TaSi3C2Ge2 (#156) by DFT (PBEsol) -> lowest optical phonon at the zone centre (negative if imaginary) -30.77 cm⁻¹
Mn2SSe (R-3m), spins alternating (0001) planes by DFT (r2SCAN) (remark: doubtful: it includes the strain energy of another functional's geometry) -> energy relative to the ferromagnetic start -145.4 meV per Mn atom
HfZr2GeO8 (#38) by DFT (PBEsol) -> mean electron effective mass 0.60 electron masses
Ge2ZrNbO6 (#38) by MACE-MPA-0 (machine-learned potential) -> shear modulus (Hill average) 24.97 GPa, Young's modulus (Hill average) 67.89 GPa, Poisson's ratio (Hill average) 0.359, longitudinal speed of sound in a polycrystal 4.836 km/s, transverse speed of sound in a polycrystal 2.266 km/s, elastic Debye temperature 311.3 K
ordered Ge0.5Si2.5N4 (#216) by HSE06@PBE -> calculated smallest direct gap 4.870 eV
ordered K0.5Na0.5H (#123), sheared by +3% between the [110] and [001] axes by PET-OMat-S (machine-learned potential) -> lowest optical phonon at the zone centre (negative if imaginary) -122.4 cm⁻¹
Ba3HfTi2O9 (Amm2) by MACE-MPA-0 (machine-learned potential) -> formation energy -3.32 eV per atom
kyawthuite (BiSbO4), sheared by +2.4% between the [010] and [001] axes by MACE-MPA-0 (machine-learned potential) -> energy relative to the unstrained cell 2.282 meV/atom, shear stress 2.177 GPa
ScTiN2 (#123), P4/mmm-ordered, unlike-pair fraction 22% by DFT (PBE) -> volume 10.5 Å³ per atom
In3GaSe3S (P3m1), +0.8% biaxial strain in the (0001) plane by PBE+D3(BJ) -> strain normal to the (0001) plane -0.502 %
Cr3InN (#221) by DFT (PBE) -> calculated band gap 0.00 eV
ordered WSe0.5Te1.5 (#156), at 6 GPa by r²SCAN+rVV10 -> calculated smallest direct gap 1.112 eV